First-principles data

| crystal | symmetry | case | theory | distance between the Si-N neighbours that the load stretches most (at 12.5% tensile strain) [Å] | distance between the Si-N neighbours that the load stretches most (at 15% tensile strain) [Å] | distance between the Si-N neighbours that the load stretches most (at 17.5% tensile strain) [Å] | distance between the Si-N neighbours that the load stretches most (at 18.4% tensile strain) [Å] | distance between the Si-N neighbours that the load stretches most (at 18.8% tensile strain) [Å] | distance between the Si-N neighbours that the load stretches most (at 19.1% tensile strain) [Å] |
|---|---|---|---|---|---|---|---|---|---|
| silicon nitride | #159 | α-Si<sub>3</sub>N<sub>4</sub>-type, uniaxial tension along [2-1-10], other stresses relaxed | r²SCAN | 1.866 | 1.906 | 1.959 | 2.000 | 2.027 | 2.056 |